DFT results

Formula; Case; Method; Remark; ¹¹⁵In isotropic hyperfine coupling constant [MHz]; ¹¹⁵In A-tensor principal value (smallest by absolute value) [MHz]; Principal hyperfine parameter Aii of ¹¹⁵In (second largest in magnitude) [MHz]; A_max(¹¹⁵In) (hyperfine principal value of largest magnitude) [MHz]
amorphous In-Zn oxide (In:Zn = 2:1); "In atom (neighbours O at 2.11, 2.14 and 2.19 Å; H at 1.91 Å; nearest metal Zn at 3.06 Å; 1.91 Å from the defect) with the most spin in its sphere at an O vacancy with one H 3.6 Å away (charge 0; as H on metal; the missing O was bonded to 3 In; the metals nearest to the vacant site are In at 2.0 Å, In at 2.0 Å, In at 2.7 Å, In at 3.4 Å and In at 3.5 Å)"; HSE06 on r²SCAN geometries; "not checked against measurements; a learned potential made the glass; it may ionize in a larger cell; this method's Ga and In couplings were 30 to 70% too small in two measured radicals; the isotropic part lacks core polarization; this form is never the stable one in HSE06"; 2604; 2513; 2515; 2782
a-In–Ga–Zn–O with cation ratio In:Ga:Zn = 3:1:1; "In atom (neighbours O at 2.02, 2.03, 2.12, 2.15 and 2.44 Å; nearest metal In at 3.17 Å; 4.7 Å from the defect) at an O vacancy holding one H (charge 0; as H on metal; the missing O was bonded to 2 In and 2 Zn; nearest metals Zn at 1.8 Å, In at 2.1 Å, Zn at 2.5 Å, In at 2.5 Å and Zn at 3.7 Å)"; DFT (r2SCAN); "not checked against measurements; a learned potential made the glass; it may ionize in a larger cell; this method's Ga and In couplings were 30 to 70% too small in two measured radicals; the isotropic part lacks core polarization; this form is never the stable one in HSE06"; 117; 113; 114; 124
low-density a-InGaZnO4 (ρ = 4.75 g/cm³); "In atom (neighbours O at 2.11, 2.13, 2.20, 2.24, 2.25 and 2.38 Å; nearest metal Ga at 3.04 Å; 3.68 Å from the defect) at interstitial H (charge 0; as a hydroxyl; nearest metals Ga at 2.4 Å, Zn at 2.6 Å, In at 2.7 Å, Ga at 3.2 Å and Zn at 3.2 Å)"; HSE06 on r²SCAN geometries; "not checked against measurements; a learned potential made the glass; it may ionize in a larger cell; this method's Ga and In couplings were 30 to 70% too small in two measured radicals; the isotropic part lacks core polarization"; 236; 234; 235; 238
non-crystalline In-Ga oxide of metal composition In:Ga = 1:1; "In atom (neighbours O at 2.06, 2.08, 2.09, 2.13 and 2.18 Å; nearest metal Ga at 3.00 Å; 5.25 Å from the defect) at an O vacancy holding one H (charge 0; as H on metal; the missing O was bonded to 1 In and 2 Ga; nearest metals Ga at 1.8 Å, In at 2.1 Å, Ga at 2.8 Å, In at 3.5 Å and Ga at 3.7 Å)"; LAK on r²SCAN geometries; "not checked against measurements; a learned potential made the glass; it may ionize in a larger cell; the isotropic part lacks core polarization; this form is never the stable one in HSE06"; 80.0; 78.0; 78.0; 83.0
a-In–Ga–Zn–O with cation ratio In:Ga:Zn = 2:3:1; "In atom (neighbours O at 2.11, 2.12, 2.14, 2.17 and 2.28 Å; nearest metal Ga at 3.11 Å; 4.2 Å from the defect) at an O vacancy with one H 2.3 Å away (charge 0; as H on metal; the missing O was bonded to 2 In and 1 Ga; the metals nearest to the vacant site are Ga at 1.7 Å, In at 1.8 Å, In at 2.5 Å, Ga at 2.9 Å and Zn at 3.1 Å)"; HSE06 on r²SCAN geometries; "not checked against measurements; a learned potential made the glass; this method's Ga and In couplings were 30 to 70% too small in two measured radicals; the isotropic part lacks core polarization; this form is never the stable one in HSE06"; 58.5; 56.6; 56.8; 62.1
non-crystalline In-Zn oxide of metal composition In:Zn = 5:1; "In atom (neighbours O at 2.12, 2.18, 2.19, 2.26, 2.31 and 2.46 Å; nearest metal In at 3.40 Å; 4.68 Å from the defect) at an O vacancy with one H 2.6 Å away (charge 0; as H on metal; the missing O was bonded to 3 In; the metals nearest to the vacant site are In at 2.0 Å, In at 2.1 Å, In at 2.3 Å, Zn at 3.3 Å and Zn at 3.3 Å)"; HSE06 on r²SCAN geometries; "not checked against measurements; a learned potential made the glass; it may ionize in a larger cell; this method's Ga and In couplings were 30 to 70% too small in two measured radicals; the isotropic part lacks core polarization; this form is never the stable one in HSE06"; 94.0; 93.0; 93.0; 97.0